Simulation summary

1. α-cristobalite SiO2(101) with 4.9 single silanols per nm², O atom (in Cl3H3HfO4Ta; bonded to H and Ta; donating an H bond to O) of the adsorbed product of the step Ta-O-H* + HfCl4 → Ta-O-HfCl3* + HCl (earlier: TaCl5 binds at O-H and loses Cl as HCl, then H2O replaces the grafted group's Cl with OH, releasing HCl (four times)), coverage 0.61 per nm²: r2SCAN+rVV10 (remark: the product may have lower forms) oxygen–hydrogen bond length 0.98 Å, oxygen–tantalum bond length 1.87 Å, H···acceptor distance of the hydrogen bond donated to O 1.79 Å, height along the surface normal, measured from the adsorbate-free slab's topmost heavy atom 1.0 Å
2. otherwise H-terminated 4H-SiC(000-1) with bilayer steps, reaction Br* + H* → HBr(g) (recombinative desorption) at two neighbouring atoms of a step's edge (Si-Br and Si-H), surface cell area 2.62 nm²: HSE06-D3(BJ)//r2SCAN+rVV10 (remark: r2SCAN+rVV10 missed its lab check on barriers; a spin crossing wasn't calculated; the saddle may be that of another motion) activation energy E_a 4.11 eV, reverse activation energy from the adsorbed products 0.08 eV
3. CoSn [P6/mmm], slip by [0001] on (01-10), between atomic planes 1.51 Å apart: r2SCAN (remark: not checked against measurements; an electronic state is unsure; a lower, probably false magnetic state was set aside) γ_us (normal relaxation only) 1793 mJ/m², normalised shear displacement at the peak of the γ-line, out-of-plane relaxation only 0.5
4. diamond cubic Si [Fd-3m], Al on Si's site next to Au on Si's site, net spin 2 μB at charge 0 and 1 μB at charge -1: DD-r2SCAN (remark: the spin is unsure; such values missed their lab check) E_em for electron capture at q = 0 (vertical, if radiative) 0.43 eV, vertical optical ionization energy, electron to the conduction band, initial charge state -1 0.70 eV, E_em^vert (h⁺ capture, initial q = -1) 0.45 eV, vertical valence-band-to-defect transition energy, initial charge 0 0.71 eV
5. a-Ta2O5 with an OH site density of 4.7 sites/nm², reaction O-H* + MoO2(acac)2 → O-MoO2(acac)* + Hacac (MoO2(acac)2 = bis(acetylacetonato)dioxomolybdenum), in-plane cell area 1.27 nm², pressure of the gas 10 Pa: transition-state theory on ωB97M-V//r2SCAN+rVV10 (remark: r2SCAN+rVV10 missed its lab check on sticking probabilities; a higher saddle may lie on the way; a lower path may exist; one patch of a glass that a learned potential made; the slab has a lower form) Arrhenius activation energy for reaction from the adsorbed state (250 °C) 0.27 eV, log10(k/s⁻¹) from the adsorbed state at 250 °C 10.2, log10(k_rev/s⁻¹) at 250 °C 8.5, log10 of the reactive uptake coefficient at 250 °C 0.0
6. reaction Ru(C2H5)Cp(CO)2* + H* → Ru(C2H5)(CO)2* + CpH* on Ru(0001) precovered with 7.5 H per nm², 1.59 nm² surface supercell: harmonic transition-state theory on rev-vdW-DF2 (remark: this method missed its lab check on clean surfaces' barriers; a lower path, on which other bonds change too, may exist; DFT didn't follow the whole path; may be too fast, as any rise to the separated fragments isn't counted) log10 k_fwd (s⁻¹ per site, unit coverages) at 200 °C -2.4, log10 k_fwd (s⁻¹ per site, unit coverages) at 300 °C 0.4, log10 k_fwd (s⁻¹ per site, unit coverages) at 400 °C 2.5
7. F⁻ + BiF2⁺ ion-pair channel of gas-phase BiF3 under electron impact: PBE0-D3(BJ)//ωB97X-D3(BJ) (remark: not checked against measurements) 0 K thermochemical threshold energy 9.82 eV
8. a-HfO2 with an OH site density of 6.7 sites/nm², reaction O-H* + butanal → O-(butanal·H)*, 1.19 nm² surface unit cell: r2SCAN+rVV10 (remark: this method missed its lab check on barriers; one patch of a glass that a learned potential made; other bonds change too) activation barrier from the adsorbed state 0.64 eV, apparent barrier (transition state vs. separated reactants) -0.58 eV